When the aqueous oxidation of the Si-H bond of Si(GeH3)2(OH)-H (a cluster model of SiGe) by HO2⁻ (3 further explicit waters, etchant at 1 mol/L, multistep oxidation) is calculated with ωB97M-V/SMD//B3LYP-D4 (remark: this method missed its lab check; probably too high, as this functional overestimates saddles with a long O-O bond), the Gibbs energy barrier at 25 °C (largest rise from the reactants or any minimum reached first) is 70.0 kJ/mol, the log10 of the Eyring rate per bond in s⁻¹ (25 °C, 1 mol/L of etchant) is 0.5 and the log10 of the second-order Eyring rate constant per bond in L mol⁻¹ s⁻¹ (25 °C, dilute limit) is 3.1.
We ran DD-PBE0 on interstitial O in amorphous In-Ga-Zn oxide (In:Ga:Zn = 1:3:2) (at a site where it rests at charge 0 as a peroxide ion, with O bonded to Ga at 1.96 Å, Zn at 2.13 Å, and O bonded to Ga at 1.94 Å, Ga at 2.19 Å) (remark: a learned potential made the glass; not checked against measurements, and a related check on crystals missed; a single hole may be bound too weakly; one site in one model) and found that its transition level below conduction band (0/-1) is 0.92 eV, its transition level below conduction band (-1/-2) is 2.15 eV, its transition level above valence band (0/-1) is 2.94 eV and its transition level above valence band (-1/-2) is 1.72 eV.
When the reaction RuCpEt(CO)2 → RuC9H10O2* (in which the surface's Si-N bond parts; RuCpEt(CO)2 = dicarbonyl(cyclopentadienyl)(ethyl)ruthenium) at a full inhibitor layer of acetylacetone (enol) (bound by Hacac + NH2* → C5H7O2* + NH3; 3.4 per nm²) on a-Si$_{3}$N$_{4}$ surface bearing 4.3 NH$_{2}$ groups and 4.3 NH groups per nm² (in-plane cell area 1.16 nm², pressure of the gas 10 Pa) is calculated with transition-state theory on HSE06-D3(BJ)//r2SCAN+rVV10 (remark: not checked against measurements; from a constrained structure, not a true saddle; its edge-sharing tetrahedra may be unusually reactive; one patch of a glass that a learned potential made; the slab has a lower form; with estimated vibrations), the log10 of the rate constant of the reaction from the adsorbed state in s⁻¹ (250 °C) is -43.0.
When P replacing N paired with the N vacancy in hexagonal gallium nitride (net charge +3 e) is calculated with r2SCAN meta-GGA (remark: such values missed their lab check), the initial-state N 1s binding-energy shift from the perfect crystal (one atom 2.9 Å from the defect's centre) is 1.30 eV, the initial-state N 1s binding-energy shift from the perfect crystal (mean over 2 atoms 3.5 Å from the defect's centre) is 1.42 eV, the initial-state N 1s binding-energy shift from the perfect crystal (one atom 4.0 Å from the defect's centre) is 1.43 eV, the initial-state N 1s binding-energy shift from the perfect crystal (mean over 2 atoms 4.2 Å from the defect's centre) is 1.35 eV and the initial-state N 1s binding-energy shift from the perfect crystal (mean over 2 atoms 4.5 Å from the defect's centre) is 1.28 eV.
We ran HSE06 hybrid DFT on interstitial H near the interface of Si3N4 on Si(001) (1.6 Å into the Si from interface 2, bonded to 2 Si at charge +1, bonded to 1 Si at charge -1) (remark: one site in one model; a metastable level; this method missed its lab check) and found that its transition level above valence band of Si (0/-1) is 0.95 eV, its transition level below conduction band of Si (0/-1) is 0.17 eV, its transition level above valence band of amorphous Si3N4 (0/-1) is 2.38 eV and its transition level below conduction band of amorphous Si3N4 (0/-1) is 2.07 eV.
We ran a collision-limit estimate on r2SCAN-D4//PBE0-D3(BJ) on the gas-phase reaction SiF4(NMe3) → SiF4 + NMe3 (remark: not checked against measurements) and found that its log10 of an upper bound on the high-pressure rate constant in s⁻¹ (200 °C) is 12.8.
When YPt$_{2}$Sn (No. 194) (r2SCAN-relaxed structure) is calculated with PBEsol + Boltzmann transport with a constant mean free path (remark: the same calculation in r2SCAN missed its lab check; so anisotropic that a polycrystal's value can lie far from the mean), the ordinary weak-field Hall coefficient at 295 K (negative if electron-like) (field along a) is 1.93 ×10⁻¹⁰ m³/C, the ordinary weak-field Hall coefficient at 295 K (negative if electron-like) (field along c) is 4.49 ×10⁻¹⁰ m³/C and the ordinary weak-field Hall coefficient at 295 K (negative if electron-like) (averaged over directions) is 2.78 ×10⁻¹⁰ m³/C.
When a W atom (in F5W; bonded to 5 F, and to 2 W of the surface) of the adsorbed product of the step WF6 → WF5* + F* on clean (110) surface of tungsten (surface coverage 0.88 nm⁻²) is calculated with PBEsol ΔSCF on r2SCAN+rVV10 geometries (remark: its lab check passed, but had no case like this; the product may have lower forms; less sure for a transition metal in a compound), the core-level W 4f7/2 binding energy (from the Fermi level, calibrated to one measured line) is 32.70 eV and the core-level W 4f7/2 binding-energy shift (relative to the substrate's own line) is 1.31 eV.
When an O atom (neighbours Ga at 1.77 Å (which has 4 O), Ga at 1.86 Å (4 O), In at 2.10 Å (5 O); 3.3 Å from the defect) at an O vacancy (charge +2; the missing O was bonded to 1 In and 2 Ga; nearest metals Ga at 2.1 Å, In at 2.2 Å, Ga at 2.4 Å, Zn at 3.0 Å and Ga at 3.0 Å) in amorphous InGaZnO$_{4}$ quenched at 270 K/ps is calculated with HSE06 ΔSCF on r2SCAN geometries (remark: not checked against measurements; a learned potential made the glass; includes a lasting rearrangement of the glass; without the cell's charged background, about 0.2 eV higher per unit of positive charge), the core-level O 1s binding-energy shift (relative to its element's mean in the defect-free film) is 1.22 eV.
We ran r2SCAN meta-GGA on a Zn atom (bonded to 4 O; 3.83 Å from the defect) at interstitial H (charge -1; as H on metal; nearest metals Zn at 1.6 Å, Zn at 1.7 Å, Zn at 2.4 Å, Zn at 2.8 Å and Ga at 3.5 Å) in amorphous ternary oxide containing gallium and zinc in a mole ratio of 2 to 1 (remark: not checked against measurements; a learned potential made the glass; usually not the lowest form at this charge; includes a lasting rearrangement of the glass; without the cell's charged background, about 0.2 eV higher per unit of positive charge; with the core hole its sign may differ) and found that its initial-state Zn 1s binding-energy shift (relative to its element's mean in the defect-free film) is -0.23 eV and its initial-state Zn 1s binding-energy shift (relative to the same atom without the defect) is 0.20 eV.
When the dissociation of adsorbed Al(CH$_{3}$)$_{2}$Cl$_{2}$ into adsorbed Al(CH$_{3}$)Cl$_{2}$ and CH$_{3}$ on the Al-terminated RuAl(100) surface is calculated with RPBE//rev-vdW-DF2 (remark: this method puts whole depositions too far uphill), the reaction energy (each species adsorbed separately) is -0.49 eV.
When an O atom (bonded to 1 In, 1 Ga and 2 Zn; 3.28 Å from the defect) at an O vacancy (charge +2; the missing O was bonded to 1 In and 3 Zn; nearest metals Zn at 2.2 Å, In at 2.4 Å, Zn at 2.8 Å, Ga at 3.0 Å and Zn at 3.0 Å) in amorphous In-Ga-Zn oxide (In:Ga:Zn = 1:3:6) is calculated with HSE06 on r2SCAN geometries (remark: such values missed their lab check; a learned potential made the glass), the quadrupole coupling C_Q of ¹⁷O is 1.73 MHz.
We ran PBEsol (partly with r2SCAN force constants) + T-matrix and Boltzmann transport on P replacing N in BN (boron nitride) (No. 216) (charge state 0, defect concentration 1×10²⁰ cm⁻³, T = 300 K, within the RTA) (remark: the same calculation in r2SCAN missed its lab check) and found that its phonon frequency (below which 50% of the heat is carried) is 7.6 THz and its phonon mean free path (below which 50% of the heat is carried) is 430 nm.
When the gas-phase reaction Hf(OtBu)4 + H2O → Hf(OH)(OtBu)3 + tBuOH is calculated with r2SCAN-D4//PBE0-D3(BJ) (remark: not checked against measurements), the reaction enthalpy at 298 K is 13.3 kJ/mol.
When the gas-phase dissociative ionization e⁻ + RhCp(C2Me2)(CO) → RhCp(C2Me2) + CO⁺ + 2 e⁻ (C2Me2: 2-butyne) is calculated with PBE0-D3(BJ)//ωB97X-D3(BJ) (remark: not checked against measurements), the thermochemical threshold energy at 0 K is 15.35 eV.
We ran DFT (PBEsol) on a kink in the A step (close-packed, with a square microfacet) on the (111) surface of Cu (Fm-3m) (unreconstructed, from the vicinal (15 13 23) surface with kinks 11.4 Å apart and terraces 8.3 Å wide, for the Cu atom with 11 neighbours within 3.03 Å) and found that its outward displacement from the bulk site (normal to the vicinal surface) is 0.03 Å, its mean change in its bond lengths from the bulk is -0.2 % and its centre of its occupied d states (relative to the Fermi level) is -2.82 eV.
When the reaction O-H* + Ru(EtCp)2 → O-Ru(EtCp)* + EtCpH (Ru(EtCp)2 = bis(ethylcyclopentadienyl)ruthenium) at a full inhibitor layer of acetylacetone (enol) (bound by Hacac + OH* → C5H7O2* + H2O; 3.3 per nm²) on amorphous HfO2 with 6.7 OH per nm² (1.19 nm² cell, gas at 10 Pa) is calculated with transition-state theory on ωB97M-V//r2SCAN+rVV10 (remark: not checked against measurements; a higher saddle may lie on the way; a surface atom is drawn up, over an unknown barrier; an unconfirmed saddle; one patch of a glass that a learned potential made; with estimated vibrations), the log10 of the reverse rate constant in s⁻¹ (250 °C) is 9.1 and the log10 of the reaction probability per collision (250 °C) is -45.9.
We ran r2SCAN meta-GGA on LiNbO$_{3}$ (lithium niobate) (No. 161) (LiNbO$_{3}$-type phase, compressed in the [10$\bar{1}$0] direction under uniaxial stress conditions) (remark: on a k-mesh that may miss the band edges) and found that its calculated band gap (at 0% compressive strain) is 4.00 eV, its calculated band gap (at 0.8% compressive strain) is 4.01 eV, its calculated band gap (at 2% compressive strain) is 4.00 eV, its calculated band gap (at 4% compressive strain) is 3.95 eV, its calculated band gap (at 6% compressive strain) is 3.92 eV and its calculated band gap (at 8% compressive strain) is 3.88 eV.
We ran binary-encounter-Bethe (BEB) theory on Hartree-Fock orbitals with an ωB97M-V threshold on gaseous SiH3(NMe2) (name: (dimethylamino)silane) (remark: not checked against measurements) and found that its peak total electron-impact ionization cross section is 11.9 Å² and its electron energy at the peak of the ionization cross section is 72 eV.
We ran B2GP-PLYP-D3(BJ)//ωB97X-D3(BJ) on the gas-phase ion-pair formation e⁻ + MgH(OEt) → MgH⁺ + OEt⁻ + e⁻ (remark: not checked against measurements) and found that its thermochemical threshold energy at 0 K is 9.53 eV.
We ran ωB97X-D3(BJ) on gaseous Si5H12 (name: neopentasilane) and found that its zero-point energy is 2.786 eV.
When a surface O atom (bonded to 3 Mo, and to Hf of the adsorbate; 0.2 Å above the adsorbate-free surface's top heavy atom; one of 2 alike) beside reacted HfCp(NMe2)3 (split into C9H17HfN2 (on Mo and O) and C2H6N (on Mo)) on Mo(110)-(2×1) with 0.5 ML of O in threefold hollow sites (surface coverage 0.89 nm⁻²) is calculated with RPBE ΔSCF on r2SCAN+rVV10 geometries (remark: its lab check passed, but had no case like this; other products may be lower), the core-level O 1s binding energy (from the Fermi level, calibrated to one measured line) is 530.74 eV.
When ScFeB4 (Pbam) (r2SCAN structure, axes c < a < b) is calculated with HSE06 + Boltzmann transport with a constant mean free path (remark: not checked against measurements), the transverse orbital magnetoresistance Δρ/ρ (averaged over three axes, with field times mean free path at 100 T nm) is 0.96 %, the transverse orbital magnetoresistance Δρ/ρ (averaged over three axes, with field times mean free path at 1000 T nm) is 50 %, the longitudinal orbital magnetoresistance Δρ/ρ (averaged over three axes, with field times mean free path at 100 T nm) is 0.10 % and the longitudinal orbital magnetoresistance Δρ/ρ (averaged over three axes, with field times mean free path at 1000 T nm) is 2.1 %.
We ran r2SCAN+SOC + Boltzmann transport with a constant mean free path on C14 Laves phase KAu$_{2}$ (No. 194) (r2SCAN-relaxed structure) (remark: not checked against measurements) and found that its transverse orbital magnetoresistance Δρ/ρ (averaged over three axes, with field times mean free path at 100 T nm) is 0.83 %, its transverse orbital magnetoresistance Δρ/ρ (averaged over three axes, with field times mean free path at 1000 T nm) is 31 %, its longitudinal orbital magnetoresistance Δρ/ρ (averaged over three axes, with field times mean free path at 100 T nm) is 0.22 % and its longitudinal orbital magnetoresistance Δρ/ρ (averaged over three axes, with field times mean free path at 1000 T nm) is 6.6 %.